formula; space group; case; theory; remark; result
rock-salt VN; Fm-3m; -; DFT-PBEsol; doubtful: two programs disagree under PBEsol; "reflectance at 589 nm 82.14 %; imaginary part of the refractive index at 589 nm 3.894; imaginary part of the refractive index at 193 nm 2.457"
Na8Cu5O10; Cm; neutral Cu vacancy (site 2 of 3), simulation box of 46 atoms; DFT-r2SCAN; -; "mean outward relaxation of the nearest neighbours around the defect 0.208 angstrom; greatest distance moved by any host atom 2.220 angstrom"
ordered Cd0.6Zn0.4Se0.2Te0.1S0.7; Pm; -; Stillinger-Weber (force field); -; "transverse elastic wave velocity in the polycrystal 2.632 km s⁻¹; Debye temperature Θ_D from the average sound velocity 303.1 K"
CsHO (100) surface; Pnma; 11.0 Å thick; r2SCAN+rVV10; -; E_vac − E_CBM 0.48 eV
SrMgZn2; R-3m; -; DFT-PBEsol; without LO-TO splitting; top zone-centre optical mode 281 cm^-1
SrRh6SiAs3; P-6m2; neutral native Rh interstitial, simulation box of 33 atoms; DFT-r2SCAN; -; DOS near E_F (about ±0.4 eV) 0.410 states/eV per atom
ordered CdS0.5Te0.5; Pmc2_1; -; DFT-HSE06; -; volume 30.1 Å³/atom
Ba4In2O; I4_1/amd; -; DFT-PBEsol; -; E_form -1.05 eV per atom